DFT results

1. ordered W0.5Mo4.5Ge3 [C2], Pb replacing Mo (6-fold site), 1 in 18: hybrid DFT (HSE06) energy of substitution 4.66 eV
2. V2AlC MAX phase [P63/mmc], Mo replacing Al, 1 in 8: MACE-MPA-0 (machine-learned potential) energy of substitution 1.07 eV
3. Sc3Te4 [Cmmm], Cl replacing Te (5-fold site), 1 in 16: DFT (r2SCAN) energy of substitution -0.13 eV
4. Rb2Ag2GeS4 [C2/c], Cd replacing Ag (site 1 of 2), 1 in 8: DFT-LDA (remark: doubtful: it includes the strain energy of another functional's geometry) energy of substitution 0.47 eV